Simulation summary

(010) Bi3AsSe3 surface [No. 11], t_film = 8.4 Å | r2SCAN meta-GGA | electron affinity 4.39 eV
(001) Au2TlRbI4 surface [No. 23], t_film = 8.7 Å | PET-MAD-S 1.6 (machine-learned potential) | surface energy 0.11 J/m²
Hg2MgSe3 [No. 8] | r²SCAN+rVV10+SOC | formation energy -0.64 eV per atom
Rb2Sb2SSe3 [No. 1], As atom occupying a Se lattice site (As_Se) (site 1 of 3), 1/12 substitution | HSE06 hybrid DFT | calculated widest gap near the Fermi level 1.175 eV | calculated gap between filled and empty levels 0.939 eV | net spin moment of the cell 1 μB | largest spin moment on one atom 0.323 μB
NbAu2 [P6/mmm], Y substituting for Nb, 1 in 9 | r²SCAN+D3(BJ)-ATM | density of states within about 0.4 eV of the Fermi level 0.325 states/eV per atom
MoW2NbSe8 [No. 8], neutral W-site vacancy (V_W) (site 1 of 2), 24-atom supercell | optB88-vdW | density of states within about 0.4 eV of the Fermi level 0.185 states/eV per atom
(11-20) Hf2YN3 surface [No. 164], t_film = 4.9 Å | DFT (PBEsol) | surface energy 2.93 J/m²
(10-10) SnInPd4Ca2 surface [No. 164], t_film = 7.9 Å | AM05 (remark: doubtful: it includes the strain energy of another functional's geometry) | surface energy 1.24 J/m²
Ru4WV5 [No. 123] | DFT (PBEsol) (remark: without LO-TO splitting) | highest zone-center phonon 293 cm⁻¹
NbHf3CN2 [No. 44], neutral Nb-site vacancy (V_Nb), 35-atom supercell | r²SCAN+SOC | density of states within about 0.4 eV of the Fermi level 0.441 states/eV per atom
(001) Y2MgF8 surface [No. 12], t_film = 12.9 Å | r2SCAN meta-GGA | surface energy 0.80 J/m²
CuB2C8N8, P atom occupying a N lattice site (P_N) (site 1 of 3) in a sheet, 1/8 substitution | HSE06 hybrid DFT | substitution energy 1.18 eV